r²SCAN run on L12 Al3Sc Σ5 (310)[001] symmetric tilt boundary with Ti replacing Al, 0.95 solute atoms/nm² finished: shortest Ti-Al distance = 2.63 Å, shortest Ti-Sc distance = 3.09 Å, expansion normal to the boundary, relative to the clean one = 0.01 Å